Calculated properties

PbGa2O5 (Cmcm) | HSE06, on the structure from r2SCANh, of the electrons alone, at long wavelengths | HSE06 refractive index 2.045 | HSE06 birefringence 0.158
(01-18) C4Ti3V surface (R-3m) | r2SCAN | work function Φ 4.27 eV
NdIrGe (Pnma) | r2SCAN | volume per atom 20.1 Å³/atom
CaAu (Cmcm) | r2SCAN+rVV10 | volume per atom 24.8 Å³/atom
α-MnMoO4-type CrO4V (C2/m) | r2SCAN with the gap of HSE06, with independent particles | imaginary refractive index k of the film at 365 nm 0.00 | film RI at 365 nm 2.66
PrScO3 (Pnma) | r2SCAN (remark: 4f moments left out) | magnetic moment per atom 0.00 μB per atom
CoPd2 (Immm) | r2SCAN | crystallographic density Dx 10.85 g cm⁻³ | E_compound − E_competing phases 32 meV/atom | crystal binding energy relative to isolated atoms 4.30 eV/atom | D(EF) 0.61 per eV per atom
O3ScY (Ibca) | PBE0 | ΔEf -3.71 eV/atom
ScFe2 (Fd-3m), (111) surface | r2SCAN | surface energy σ 2.10 J m-2
In2PdSr (Cmcm) | r2SCAN | rms Fermi velocity 6.48 10⁵ m/s | plasma frequency along the a axis 4.23 eV | ωp,b 3.84 eV | c-axis plasma energy ħω_p 4.74 eV
InSbTe3 (P21/m) | r2SCAN+rVV10 | crystallographic density Dx 6.36 g cm⁻³ | E_compound − E_competing phases 16 meV/atom | crystal binding energy relative to isolated atoms 2.85 eV/atom | D(EF) 0.08 per eV per atom
anti-CdI2-type OTi2 (P-3m1) | isotropic Eliashberg theory in r2SCAN | Tc from the isotropic Eliashberg equations using r2SCAN with any SOC correction applied 0.0 K
Pt3Ru (P4/mmm) | G₀W₀@r2SCAN | hot-electron lifetime at 2 eV (G0W0) 3.6 fs | hot-electron inelastic mean free path at 2 eV calculated with G0W0 4.5 nm | hot-electron inelastic mean free path at 5 eV calculated with G0W0 2.5 nm | G0W0 hole lifetime at 2 eV 3.6 fs | inelastic mean free path (IMFP) of 2 eV holes from G₀W₀ 1.8 nm
BaPt2Sb2 (C2/m) | r2SCAN+rVV10 | crystallographic density Dx 10.67 g cm⁻³ | E_compound − E_competing phases -52 meV/atom | crystal binding energy relative to isolated atoms 4.91 eV/atom | D(EF) 0.49 per eV per atom
bixbyite O3Y2 | r2SCAN | shear modulus of elasticity 66 GPa | Young's modulus 173 GPa; vs experiment: shear modulus = 66.3 GPa (cubic), Young's modulus = 165 GPa (cubic, ceramic)
ScTe (P63/mmc), (20-21) surface | r2SCAN+rVV10 | surface energy σ 0.81 J m-2
(013) Cl5N2Sr4 surface (Immm) | r2SCAN+rVV10 | surface energy σ 0.45 J m-2
C2TiV (R-3m) | PBEsol with the coupling to phonons | electronic specific heat coefficient γ 5.29 mJ/(mol K²)
BaLa2Ru (R-3m) | r2SCAN | shear modulus of elasticity 8 GPa | Young's modulus 22 GPa
K4MnCl6 (R-3c) | r2SCAN | ΔEf -2.09 eV/atom
CHfTi2 (C2/m) | r2SCAN | compression modulus 125 GPa
AsGa3O7 (R3m) | strained cells' levels (r2SCAN, without spin-orbit coupling) | electron deformation potential 7.5 eV
BiZr2O2 (I4/mmm) | the bands' velocities (r2SCAN, with PBEsol's spin-orbit correction) | plasma frequency (r2SCAN, with any SOC correction) 2.83 eV
Ho5CuS4 (C2/m), (101) surface | r2SCAN | work function Φ 2.84 eV
Cu2InBS4 (I-42m) | r2SCAN | calculated band gap Eg 0.60 eV
Ra3Co(CN)3 (P63/m) | r2SCAN | lattice thermal conductivity along the a axis at room temperature from the Boltzmann transport equation with r2SCAN 2.14 W/m·K | b-axis κl at room temperature obtained by solving the BTE with the r²SCAN functional 2.14 W/m·K | lattice contribution to the c-axis thermal conductivity at room temperature from Boltzmann transport theory at the r2SCAN level 4.07 W/m·K | Λ at κ_cum/κL = 0.5 (r2SCAN phonon BTE, 300 K) 50.8 nm | isotopically pure average lattice thermal conductivity at room temperature (r2SCAN, BTE) 2.79 W/m·K | proportion of heat-carrying phonon scattering due to four-phonon interactions in an r2SCAN BTE calculation at room temperature 15.0 %
La6ZnSi2 (Immm) | revTPSS | crystallographic density Dx 6.04 g cm⁻³ | D(EF) 1.01 per eV per atom
BNi2 (I4/mcm) | r2SCAN | r2SCAN resistivity of a square wire of width 8 nm at room temperature, including any spin-orbit correction 12.0 uOhm cm | Drude relaxation time at room temperature (r2SCAN, with any spin-orbit correction) 23.3 fs | phonon-limited resistivity at 77 K from the Ziman formula (r2SCAN, including any spin-orbit correction) 0.76 uOhm cm | plasma frequency (r2SCAN, with any SOC correction) 5.08 eV | relative increase in electron-phonon resistivity with temperature at room temperature in r²SCAN (spin-orbit correction included, if any) 0.418 % per K | maximum-to-minimum directional resistivity ratio from r2SCAN with any spin-orbit coupling correction 1.58
As4La5S (I4/m) | r2SCAN | compression modulus 73 GPa
Li2Pd3Au7 (Fmmm), (013) surface | r2SCAN+rVV10 | work function Φ 4.91 eV
half-Heusler AuScSn (F-43m) | rev-vdW-DF2 | ΔEf -0.79 eV/atom
La3MgO (Pm-3m) | Meep, on r2SCAN | photomask dense-line image contrast 95.4 % | reticle-induced offset in best focus between two pitches 12.1 nm